Computed values

DyBiBr6 [C2] by r2SCAN+rVV10 -> DOS effective mass m*$_{DOS}$ (holes) 4.7 m0, N$_{V}$ (300 K) 2.6e+20 cm^-3, energy separation between the two highest valence bands 0.19 eV
vanadium(IV) telluride [P$\bar{6}$m2] by HSE06 -> DOS effective mass m*$_{DOS}$ (holes) 2.0 m0, N$_{V}$ (300 K) 7.3e+19 cm^-3
β-mercury(I) molybdate by r2SCAN+rVV10 -> DOS effective mass m*$_{DOS}$ (holes) 1.1 m0, N$_{V}$ (300 K) 3e+19 cm^-3, energy separation between the two highest valence bands 0.02 eV
C$_{10}$H$_{8}$Er$_{2}$N$_{4}$O$_{14}$S [C2/c] by r2SCAN+rVV10 -> DOS effective mass m*$_{DOS}$ (holes) 4.4 m0, N$_{V}$ (300 K) 2.3e+20 cm^-3, energy separation between the two highest valence bands 0.00 eV
KNbOCl$_{4}$ [C2] by r2SCAN+rVV10 -> DOS effective mass m*$_{DOS}$ (holes) 13 m0, N$_{V}$ (300 K) 1.1e+21 cm^-3, energy separation between the two highest valence bands 0.00 eV
AgC$_{5}$O$_{3}$NH$_{4}$S [C2] by r2SCAN+rVV10 -> DOS effective mass m*$_{DOS}$ (holes) 7.8 m0, N$_{V}$ (300 K) 5.5e+20 cm^-3, energy separation between the two highest valence bands 0.03 eV
YPSe$_{4}$ [P2$_{1}$/c] by r2SCAN+rVV10 -> DOS effective mass m*$_{DOS}$ (holes) 1.9 m0, N$_{V}$ (300 K) 6.4e+19 cm^-3, energy separation between the two highest valence bands 0.06 eV
Zr2TeS3 [C2/m] by r2SCAN+rVV10 -> DOS effective mass m*$_{DOS}$ (holes) 0.65 m0, N$_{V}$ (300 K) 1.3e+19 cm^-3, energy separation between the two highest valence bands 0.53 eV
VPS$_{4}$ [P$\bar{1}$] by r2SCAN+rVV10 -> DOS effective mass m*$_{DOS}$ (holes) 7.0 m0, N$_{V}$ (300 K) 4.6e+20 cm^-3, spacing between the uppermost valence band and the next one of like spin 0.07 eV
NaAg$_{5}$Cl$_{12}$ [P$\bar{1}$] by r2SCAN+rVV10 -> DOS effective mass m*$_{DOS}$ (holes) 12 m0, N$_{V}$ (300 K) 1e+21 cm^-3, spacing between the uppermost valence band and the next one of like spin 0.00 eV
Ge$_{2}$P$_{2}$S$_{6}$ [Pc] by r2SCAN+rVV10 -> DOS effective mass m*$_{DOS}$ (holes) 2.0 m0, N$_{V}$ (300 K) 7.1e+19 cm^-3, energy separation between the two highest valence bands 0.01 eV
MgNiCo$_{5}$O$_{12}$ [P1] by r2SCAN+U+rVV10 -> DOS effective mass m*$_{DOS}$ (holes) 14 m0, N$_{V}$ (300 K) 1.4e+21 cm^-3, spacing between the uppermost valence band and the next one of like spin 0.01 eV
Nb$_{2}$SiSe$_{4}$ [P2$_{1}$/c] by r2SCAN+rVV10 -> DOS effective mass m*$_{DOS}$ (holes) 1.7 m0, N$_{V}$ (300 K) 5.7e+19 cm^-3, energy separation between the two highest valence bands 0.00 eV
Tl(H$_{2}$)(SH) [Pmc2$_{1}$] by r2SCAN+rVV10 -> DOS effective mass m*$_{DOS}$ (holes) 1.1 m0, N$_{V}$ (300 K) 2.8e+19 cm^-3, energy separation between the two highest valence bands 0.35 eV
HfSnF$_{6}$ [P2/c] by r2SCAN+rVV10 -> DOS effective mass m*$_{DOS}$ (holes) 1.7 m0, N$_{V}$ (300 K) 5.8e+19 cm^-3, energy separation between the two highest valence bands 0.40 eV
InAlS3 [Cmc21] by r2SCAN+rVV10 -> DOS effective mass m*$_{DOS}$ (holes) 2.2 m0, N$_{V}$ (300 K) 8.2e+19 cm^-3, energy separation between the two highest valence bands 0.04 eV
GeOSe [P21/c] by r2SCAN+rVV10 -> DOS effective mass m*$_{DOS}$ (holes) 4.5 m0, N$_{V}$ (300 K) 2.4e+20 cm^-3, energy separation between the two highest valence bands 0.14 eV
NaOH·H$_{2}$O [Pbca] by r2SCAN+rVV10 -> DOS effective mass m*$_{DOS}$ (holes) 14 m0, N$_{V}$ (300 K) 1.4e+21 cm^-3, energy separation between the two highest valence bands 0.00 eV
SrAs$_{2}$O$_{4}$ [C2/m] by r2SCAN+rVV10 -> DOS effective mass m*$_{DOS}$ (holes) 7.9 m0, N$_{V}$ (300 K) 5.6e+20 cm^-3, energy separation between the two highest valence bands 0.00 eV
LuICl$_{2}$ [C2/m] by r2SCAN+rVV10 -> DOS effective mass m*$_{DOS}$ (holes) 12 m0, N$_{V}$ (300 K) 9.8e+20 cm^-3, energy separation between the two highest valence bands 0.04 eV
In$_{2}$Se$_{5}$ [C2/m] by r2SCAN+rVV10 -> DOS effective mass m*$_{DOS}$ (holes) 1.7 m0, N$_{V}$ (300 K) 5.8e+19 cm^-3, energy separation between the two highest valence bands 0.44 eV
LaNCl$_{3}$ [P$\bar{1}$] by r2SCAN+rVV10 -> DOS effective mass m*$_{DOS}$ (holes) 14 m0, N$_{V}$ (300 K) 1.4e+21 cm^-3, energy separation between the two highest valence bands 0.00 eV
Sn2(SO4)3 [P-1] by r²SCAN -> DOS effective mass m*$_{DOS}$ (holes) 4.4 m0, N$_{V}$ (300 K) 2.3e+20 cm^-3, energy separation between the two highest valence bands 0.22 eV
Bi$_{2}$AlSe$_{4}$Br [C2/m] by r2SCAN+rVV10 -> DOS effective mass m*$_{DOS}$ (holes) 0.81 m0, N$_{V}$ (300 K) 1.8e+19 cm^-3, energy separation between the two highest valence bands 0.19 eV